Calculated properties

With PET-MAD-S 1.6+D3(BJ) (machine-learned potential), we obtain for ordered HfS2Br0.5Cl1.5 (P1, no. 1) a cell volume per atom of 24 Å³/atom. Calculations on Co2SbAsSe2 (P21, no. 4) (at the lattice parameters of Co2SbAsS2) with HSE06 yield a calculated minimum direct band gap of 1.400 eV. Calculations on Ba2SrSO6 (Fm-3m, no. 225) (at 3 gigapascals) with r²SCAN yield a cell volume per atom of 13 Å³/atom. Calculations on Ba2FeLi (R3m, no. 160) with r²SCAN (remark: not the ground state; doubtful: the run may have ended in a false, metastable or unconverged electronic or spin state; without LO-TO splitting) yield a highest phonon wavenumber at q = 0 (without LO–TO splitting) of 258 1/cm.